Formula & Symmetry & Case & Method & Remark & Result \\
\hline
amorphous mixed oxide of indium, gallium and zinc in the atomic proportions 3:1:2 & - & In atom (with a share of the trapped electrons; neighbours O at 2.13, 2.14, 2.19 and 2.24 Å; nearest metal In at 2.78 Å; 2.05 Å from the defect) at an O vacancy (charge 0; the missing O was bonded to 3 In and 1 Ga; nearest metals In at 1.9 Å, In at 2.1 Å, In at 2.3 Å, Ga at 2.9 Å and Zn at 3.3 Å) & r2SCAN & a learned potential made the glass & gain of s electrons in the atom's sphere (relative to the same atom without the defect) 0.08 \\
amorphous mixed oxide of indium, gallium and zinc in the atomic proportions 2:3:1 & - & O atom (bonded to 2 In and 2 Zn; 3.19 Å from the defect) at an O vacancy holding one H (charge +1; as H on metal; the missing O was bonded to 1 In, 2 Ga and 1 Zn; nearest metals Ga at 1.8 Å, Zn at 2.2 Å, In at 2.4 Å, Ga at 3.1 Å and Zn at 3.5 Å) & r2SCAN & such values missed their lab check; a learned potential made the glass; includes a lasting rearrangement of the glass & quadrupole coupling C_Q of ¹⁷O -3.35 MHz; field-gradient asymmetry η 0.89 \\
dissociation of Si3H8* into SiH3SiH2SiH2* and H* on the Si-terminated (112) surface of tetragonal WSi2 precovered with 14.5 Si/nm² & - & in-plane cell area 1.24 nm² & RPBE//rev-vdW-DF2 & the surface itself rearranges; the layer rearranges into a lower form than its reference; an adsorbed state may be short-lived; the barrier may be far too high, as the path may not begin at the reactant's lowest pose; the search may have missed a lower arrangement of the layer; the reactant is unbound in this method, so this means little & activation barrier from the adsorbed reactant 0.60 eV \\
precursor complex for the gas-phase InCl3 + SiHCl → In(SiHCl2)Cl2 insertion & - & calculated as a singlet & ωB97X-D3(BJ) & - & entropy at 298 K and 1 bar relative to the separated reactants -162.1 J/(mol K); In-Cl distance (additional bond between the two reactants) 2.47 Å; In-Cl Mayer bond order (additional bond between the two reactants) 0.54; total Hirshfeld charge on the first reactant's atoms 0.01 e \\
shorted ZrN/Hf0.5Zr0.5O2/ZrN ferroelectric capacitor (Pca21 film, all layers (001)-oriented) & - & 8 cation planes thick, ordered alloy, rock-salt ZrN strained to fit the film, abrupt single-domain model, polarization counted from cubic fluorite, polarized from bottom to top, with one O moved from the film's outermost layer into the electrode at the top interface, one per 53 Å², neutral cell, planes counted from the interface that the polarization points away from & r2SCAN+rVV10 & not checked against measurements & mean cation Bader charge in cation plane 7 2.65 e; mean cation Bader charge in cation plane 8 2.22 e \\
H-terminated Ge(110) (one H per surface Ge atom) & - & etch step (*Ge)(*GeH)2Ge(OH) + H2O(g) → (*GeH)2Ge(OH)2 + *GeH (H2O breaking the Ge-Ge back bond), simulation cell of 1.36 nm² & HSE06-D3(BJ)//r2SCAN+rVV10 & its k-points omit Γ, so the gap may be too wide & calculated gap of the thin slab with its surface states (before the step) 2.47 eV; highest occupied level of the slab (before the step, relative to vacuum) -5.30 eV; lowest unoccupied level of the slab (before the step, relative to vacuum) -2.83 eV; calculated gap of the thin slab with its surface states (with the products adsorbed) 2.49 eV \\
hydroxylated wurtzite ZnO(0001) (5.6 bridging OH/nm²) & - & surface Zn atom (bonded to 4 O, and to Cl of the adsorbate; 1.0 Å below the adsorbate-free surface's top heavy atom) beside intact adsorbed BCl3, coverage = 0.92/nm2 & r2SCAN+rVV10 & the slab has an unscreened polarization field; at best metastable, as a reacted form is lower; a bond of the surface opens & shortest bond length Zn-O 2.05 Å; longest bond length Zn-O 2.15 Å; bond length Zn-Cl (to the adsorbate) 2.61 Å \\
formation of Al(CH3)2* and H* from AlH(CH3)2* on the Al/Co-terminated CoAl(110) slab with CH3 preadsorbed at a surface density of 6.6 nm⁻² & - & in-plane cell area 0.91 nm² & optB88-vdW//rev-vdW-DF2 & this method puts whole depositions too far uphill; the layer rearranges into a higher form than its reference, and a lower one may exist; an adsorbed state may be short-lived & reaction energy (each species adsorbed separately) 0.05 eV \\
cubic BAs & - & Rh_B defect & DD-RSH-CAM & less sure for a partly filled d or f shell; a charge may not be stable & transition level above valence band (+2/+1) 0.05 eV; transition level below conduction band (+2/+1) 1.75 eV \\
Hf(NEtMe)4 adsorbed on hydroxylated monoclinic HfO2(-111), with 2.3 terminal OH, 2.3 bridging OH and 2.3 H2O per nm² & - & coverage 0.76 per nm², intact & r2SCAN+rVV10 & not checked against measurements; at best metastable, as a reacted form is lower in r2SCAN+rVV10; a bond of the surface opens & adsorption energy (negative if bound) -1.41 eV \\
low-cristobalite SiO2(101) carrying 4.9 single (Q³) SiOH groups per 100 Å² & - & reaction O-InMe2* + N2O → O-InMe(OMe)* + N2 (oxidant's insertion; following O-H* + InMe3 → O-InMe2* + CH4; the grafted In is bonded to one O and one OH of the surface), in-plane supercell area of 1.63 nm² & r2SCAN+rVV10 & - & calculated gap of the thin slab with its surface states (before the step) 5.19 eV; calculated gap of the thin slab with its surface states (at the transition state) 2.35 eV; calculated gap of the thin slab with its surface states (after the step, with any gaseous product gone) 4.93 eV \\
amorphous In-Ga-Zn oxide (In:Ga:Zn = 1:2:1) & - & metal atom (of those within 4 Å) whose 1s level changes most at an O vacancy (charge +2) & LAK on r2SCAN geometries & such values missed their lab check; a learned potential made the glass; some sites include a lasting rearrangement of the glass & size of the quadrupole coupling C_Q of ⁶⁷Zn (mean over 12 sites where that is Zn) 43.8 MHz; size of the quadrupole coupling C_Q of ⁶⁷Zn (lowest of 12 sites where that is Zn) 22.5 MHz; size of the quadrupole coupling C_Q of ⁶⁷Zn (highest of 12 sites where that is Zn) 61.5 MHz; scatter (1σ) of the size of the quadrupole coupling C_Q of ⁶⁷Zn (over 12 sites where that is Zn) 12.6 MHz; size of the quadrupole coupling C_Q of ⁶⁷Zn (mean over the 6 sites where it's bonded to 3 O) 53.4 MHz; size of the quadrupole coupling C_Q of ⁶⁷Zn (mean over the 6 sites where it's bonded to 4 O) 34.2 MHz \\
the aqueous cleavage of the Mo-N bond of MoO2(OH)-NHMoO2OH (a cluster model of the oxidised surface of a nitride of Mo) by H2O2 (keeping its O-O bond) & - & 3 further explicit waters, etchant at 1 mol/L, a path on which the metal first binds the new group & LC-ωPBE-D3(BJ)/SMD//B3LYP-D4 & this method missed its lab check; includes the metal's uptake of water; the metal may hold too few waters; forms with a further bridge, which can be much lower, were left out & Gibbs energy of the reactant complex relative to the separated reactants (25 °C) -6.3 kJ/mol; Gibbs energy of the first transition state relative to the separated reactants (Mo-O forms, 25 °C) -5.2 kJ/mol; Gibbs energy of the first intermediate relative to the separated reactants (with the bond whole and a new group other than water on the metal, 25 °C) -16.3 kJ/mol; Gibbs energy of the second transition state relative to the separated reactants (H transfer, 25 °C) -2.2 kJ/mol; Gibbs energy of the second intermediate relative to the separated reactants (with the bond whole and a new group other than water on the metal, 25 °C) -15.3 kJ/mol; Gibbs energy of the third transition state relative to the separated reactants (Mo-N breaks, 25 °C) 3.5 kJ/mol \\
amorphous InGaZnO4 of low density (5.24 g/cm³) & - & O atom (bonded to 2 Ga and 1 Zn; to 1 In, 2 Ga and 1 Zn without the defect; 2.86 Å from the defect) at an O vacancy (charge +2; the missing O was bonded to 1 In, 1 Ga and 1 Zn; nearest metals Ga at 2.4 Å, In at 2.5 Å, Zn at 2.6 Å, Ga at 2.8 Å and Zn at 3.3 Å) & r2SCAN & such values missed their lab check; a learned potential made the glass & quadrupole coupling C_Q of ¹⁷O -3.33 MHz; field-gradient asymmetry η 0.79 \\
aqueous [Rh(NH3)5(H2O)]³⁺ & - & octahedral, singlet & B3LYP-D4/C-PCM with 12 explicit outer waters & - & mean bond length from Rh to ammonia 2.078 Å; mean bond length from Rh to water 2.097 Å; number of hydrogen bonds donated to the outer waters 12; number of hydrogen bonds accepted from the outer waters 0.00 \\
rupture of the Si–Si bond in Si(SiH3)3-SiH3 (a cluster representing silicon) by hydrolysis in aqueous medium with NH3 as promoter & - & extra explicit waters: 3, etchant: 1 M, mechanism: associative, path: alternative to the lowest found & PBE0-D3(BJ)/SMD//B3LYP-D4 & this method missed its lab check & Gibbs energy barrier at 25 °C (largest rise from the reactants or any minimum reached first) 109.6 kJ/mol \\
gaseous Mg(OH)(acac)⁺ & - & doublet, cation of: (acetylacetonato)(hydroxo)magnesium & ωB97X-D3(BJ) & - & shortest Mg-O distance (center to ligand) 1.736 Å; longest Mg-O distance (center to ligand) 2.005 Å; smallest O-Mg-O angle 86 degrees; largest O-Mg-O angle 137 degrees \\
ordered Hf0.5Zr0.5O2 & Pc & C_O–Ta_Hf, ordered phase of the alloy, minimum-energy defect configuration at each q & HSE06 & its two charges lie on unlike sites or axes; not checked against measurements & transition level above the valence band top at a hydrostatic volume change of -1.5% (-1/-3) 5.290 eV; transition level above the valence band top at a hydrostatic volume change of +1.5% (-1/-3) 5.151 eV; transition level above the valence band top at -2% biaxial strain in the (001) plane (-1/-3) 5.270 eV; transition level above the valence band top at +2% biaxial strain in the (001) plane (-1/-3) 5.136 eV; transition level above the valence band top at -1% strain under uniaxial stress along [100] (-1/-3) 5.216 eV; transition level above the valence band top at +1% strain under uniaxial stress along [100] (-1/-3) 5.218 eV \\
bare Cu(111) & - & Cl atom (bonded to C, and to Cu of the surface; one of 2 alike) of intact adsorbed CCl4, coverage 1.14 per nm² & r2SCAN+rVV10 & at best metastable, as a reacted form is lower & bond length Cl-C 1.80 Å; bond length Cl-Cu (to the surface) 2.64 Å; height above the adsorbate-free surface's top heavy atom 2.6 Å \\
Pd(111) surface carrying 11.4 adsorbed chlorine atoms per nm², with no termination before adsorption & - & surface area of 0.79 nm² per cell & RPBE//r2SCAN+rVV10 & a rebuilt layer, which a real surface needn't reach; its electronic state is in doubt; r2SCAN+rVV10 missed its lab check on level shifts; r2SCAN+rVV10's magnetism here may be an artefact & work function 5.71 eV; change in work function from the unmodified surface 0.68 eV \\
amorphous Ga-Zn-O with Ga:Zn = 5:1 & - & O atom (bonded to 2 Ga and 1 Zn; 3.38 Å from the defect) at an O vacancy (charge +2; the missing O was bonded to 2 Ga and 1 Zn; nearest metals Ga at 1.6 Å, Ga at 2.4 Å, Zn at 2.8 Å, Ga at 3.4 Å and Ga at 3.6 Å) & r2SCAN & such values missed their lab check; a learned potential made the glass & quadrupole coupling C_Q of ¹⁷O 4.55 MHz; field-gradient asymmetry η 0.79 \\
Ga dangling bond with N_3 back-bonding and an added H, near the Si3N4/Al0.25Ga0.75N interface on the polar faces & - & in Al0.25Ga0.75N, 0.6 Å from the metal-polar Al0.25Ga0.75N(0001)/Si3N4 interface (no. 1) & HISS & one site in one model; the defect moves or rebonds away from this site; a lower structure may be missing; not checked against measurements & binding energy (positive if bound) relative to a free H atom (Fermi level at the CBM of Al0.25Ga0.75N) 1.89 eV \\
CHCHCCHC on the (100) surface of iridium & - & - & optB88-vdW//rev-vdW-DF2 & the same calculation in rev-vdW-DF2 missed its lab check & formation energy (against CH4(g) and H2(g)) 4.24 eV \\
Rh(CH2CHCH2)3 on Rh(111) with 5.1 preadsorbed O atoms per nm² & - & in-plane cell area 1.57 nm² & optB88-vdW//rev-vdW-DF2 & the same calculation in rev-vdW-DF2 missed its lab check on clean surfaces; an adsorbed state may be short-lived; it may split as it lands; it binds differently on the clean surface & change in adsorption energy from the clean surface (positive if weaker) 0.38 eV \\
hydroxylated α-Al2O3(0001), with 15.3 bridging OH per nm² & - & reaction O-H* + O-Al(OH)2* → (O)2Al(OH)* + H2O (condensation; following O-H* + AlMe3 → O-AlMe2* + CH4 and then O-AlMe2* + H2O → O-AlMe(OH)* + CH4 and then O-AlMe(OH)* + H2O → O-Al(OH)2* + CH4; the grafted Al is bonded to one O and one OH of the surface), 1.37 nm² cell & rev-vdW-DF2//r2SCAN+rVV10 & not checked against measurements & activation barrier 0.71 eV; reverse barrier (from the adsorbed products) 0.36 eV \\
the aqueous cleavage of the In-O bond of In(OH)2(H2O)-OGa(OH)2(H2O) (a cluster model of an oxide of In, Ga, Zn or Sn, such as IGZO or ITO) by HF2⁻ & - & 3 further explicit waters, etchant at 1 mol/L, a path on which the metal first binds the new group & PBE0-D3(BJ)/SMD//B3LYP-D4 & this method missed its lab check; includes the metal's uptake of water; the metal may hold too few waters; forms with a further bridge, which can be much lower, were left out & Gibbs energy of the second transition state relative to the separated reactants (In-F forms, 25 °C) -22.1 kJ/mol \\
amorphous In-Ga-Zn oxide (In:Ga:Zn = 2:1:2) & - & Zn atom (bonded to 4 O; 2.77 Å from the defect) at an O vacancy holding two H (charge +2; as one H on metal and a hydroxyl; the missing O was bonded to 2 In and 1 Zn; nearest metals In at 1.8 Å, Zn at 2.5 Å, Zn at 2.7 Å, In at 2.8 Å and Zn at 3.2 Å) & r2SCAN & not checked against measurements; a learned potential made the glass; the structure isn't a minimum in HSE06; includes a lasting rearrangement of the glass; without the cell's charged background, about 0.2 eV higher per unit of positive charge; with the core hole its sign may differ & initial-state Zn 1s binding-energy shift (relative to its element's mean in the defect-free film) 0.24 eV; initial-state Zn 1s binding-energy shift (relative to the same atom without the defect) 0.09 eV \\
t-phase HfO2 (P42/nmc) with 6.25% Ca (cation-site basis) and 3.12% compensating O vacancies (O-site basis) & - & epitaxially strained to the (111) plane of the polar phase at 0% biaxial strain, in its own lowest-energy orientation, single Hf30Ca2O62 SQS & r2SCAN+rVV10 & the tetragonal cell is distorted, and is tetragonal only on average & mean bond length of O 2.143 Å \\
amorphous mixed oxide of indium, gallium and zinc in the atomic proportions 1:4:1 & - & Ga atom (bonded to 4 O; 3.37 Å from the defect) at an O vacancy (charge +2; the missing O was bonded to 2 Ga and 1 Zn; nearest metals Ga at 1.9 Å, Zn at 2.1 Å, Ga at 2.6 Å, Ga at 3.4 Å and Ga at 3.4 Å) & HSE06 on r2SCAN geometries & such values missed their lab check; a learned potential made the glass; includes a lasting rearrangement of the glass; the sign means little, as η is near 1 & quadrupole coupling C_Q of ⁷¹Ga 10.5 MHz \\
aqueous [Cu(C6H4O2)2]²⁻/³⁻ couple & - & ligand, in any protonation state: catecholate & ωB97M-V/SMD//B3LYP-D4 with 12 explicit outer waters & the method's mean absolute error on like measurements is 0.19 V & standard reduction potential vs SHE -0.94 V \\
reaction Ni(iPr-dad)2* → Ni(CH3CH(CH3)NCHCHNC(CH3)CH3)(iPr-dad)* + H* on Ni/Si-terminated NiSi(111) precovered with 2.6 Si per nm² & - & 1.54 nm² cell, iPr-dad: 1,4-diisopropyl-1,4-diazabutadiene & rev-vdW-DF2 & DFT didn't follow the whole path & C-H distance in the transition state (breaking bond) 1.73 Å; magnitude of the transition state's imaginary frequency (rigid slab) 617 cm-1; net Bader charge on the adsorbate in the transition state -0.06 e; zero-point correction to the forward barrier -0.19 eV \\
bare (100) surface of TiC & - & ordered monolayer of the phosphonic acid C4H11O3P (R-PO(OH)2 → RPO3H* + ½ H2, R = butyl), packing density 3.06 molecules/nm², 2 per supercell & BEEF-vdW on rev-vdW-DF2 geometries & not checked against measurements & reaction energy per molecule (from the uncoated surface and the gas, negative if favourable) -1.59 eV; work function of the uncoated surface 4.65 eV \\